Calculated properties

* SiO2 in the amorphous state, one NO molecule, at one cell's lowest site, centred 2.96 Å from the nearest atom of the undisturbed glass, closest contact N to O 2.77 Å, at rest: r2SCAN+rVV10 (remark: a learned potential made the glass; the search can miss sites where the gas takes an electron or reacts) highest harmonic vibrational wavenumber of the guest in the rigid glass 1990 cm-1, harmonic vibrational frequency of the guest's 2nd highest mode with the glass atoms frozen 170 cm-1, 3rd highest guest harmonic frequency in the frozen-host approximation 110 cm-1, 4th largest harmonic wavenumber of the guest species with the host immobilized 110 cm-1, 5th largest harmonic wavenumber of the guest species with the host immobilized 80 cm-1, 6th largest harmonic wavenumber of the guest species with the host immobilized 50 cm-1